Task: estimate the GGA-PBEsol result for Ni5GaP (space group P4/mmm) (biaxially strained by +2% in the (100) plane).
Answer: volume 11.4 Å³/atom

Task: estimate the HISS result for MgPd2 (space group Pnma).
Answer: volume 15.4 Å³/atom

Q: What does r2SCAN+D3(BJ) give for C6H17PN2O5 (space group P-1)?
A: The ΔH_f is -0.62 eV/atom.

Task: estimate the PET-OMat-S (machine-learned potential) result for CaLaY2Te4 (space group Imma) (Imma-type order, 46% pairs of dissimilar atoms).
Answer: configurational energy (P2/m ordering taken as zero) 0.099 meV/atom

Q: What does mBEEF give for VNbCN (space group C2/m) (remark: doubtful: it includes the strain energy of another functional's geometry)?
A: The ΔH_f is -0.79 eV/atom.

Task: estimate the SevenNet-l3i5 (machine-learned potential) result for CsNdO2 (space group R-3m).
Answer: lowest zone-centre optic mode frequency (negative when imaginary) 44.92 cm-1

Task: estimate the r2SCAN+rVV10 result for TiHfTaSe6 (space group P3m1).
Answer: volume 23.1 Å³/atom

Q: What does rev-vdW-DF2 give for MgHfO3 (space group P4mm)?
A: The ΔH_f is -3.07 eV/atom.